First-principles data

An Al dopant on a Zn site (Al_Zn) in K₄ZnAs₂ (space group R-3m, No. 166) (1/4 substitution) was studied in PBEsol, where its lattice parameter a equals 5.722 Å, its c-axis length equals 26.77 Å, its average nearest-neighbor distance at the 2-coordinate dopant site equals 2.310 Å and its atomic volume change ΔΩ/Ω_0 equals 1.825 %.
Within LDA, Sn₃SiC₄ (space group P-43m, No. 215) is found to have a lattice parameter a of 4.822 Å.